First-principles data

When a 2D form of BiSbSe2Te is calculated with rSCAN, the electron affinity χ is 4.66 eV.
When Mo2WNbS8 (space group Cm) (6 GPa) is calculated with PBE+D3(BJ), the largest Mo–ligand distance in the first coordination shell is 2.394 Å and the change in cell volume is -7.826 %.